Simulation summary

Q: What does PBEsol give for the (110) surface of zinc-blende BePo in F-43m (12.3 Å film)?
A: The ionization potential is 4.71 eV.